| Crystal | Space group | System | Functional | Remark | Result |
|---|---|---|---|---|---|
| CdHg5Se6 | P1 | - | PBEsol | - | harmonic mean of the directional hole effective masses 0.974 mₑ |
| GeSiO4 | I41md | +1% uniaxial strain along [110], other dimensions held | PBEsol | - | harmonic mean of the directional hole effective masses 1.257 mₑ; E_strained − E_unstrained 0.709 meV atom⁻¹; σ (uniaxial, tension positive) 3.326 GPa |
| La3NbO7 | Cmcm | +2.4% uniaxial strain along [100] | PBEsol | - | harmonic mean of the directional hole effective masses 1.956 mₑ |
| Na3LiNb4O12 | C2 | - | r2SCAN+D3(BJ)-ATM | doubtful | harmonic mean of the directional hole effective masses 3.559 mₑ |
| Al3P2As | P3m1 | - | PBE | - | harmonic mean of the directional hole effective masses 0.308 mₑ |
| In2SbBr | - | sheet | PBEsol | doubtful | harmonic mean of the directional hole effective masses 1.022 mₑ |
| TiSiO4 | Cmmm | - | PBEsol | - | harmonic mean of the directional hole effective masses 1.791 mₑ; arithmetic mean of the Voigt and Reuss shear moduli 149.5 GPa; Young's modulus (Voigt–Reuss–Hill average) 375.6 GPa; Poisson's ratio (Voigt–Reuss–Hill average) 0.256; longitudinal sound velocity vl (polycrystalline) 10.35 km/s |
| Cd2ZnSe3 | Imm2 | - | r2SCAN | - | harmonic mean of the directional hole effective masses 0.248 mₑ |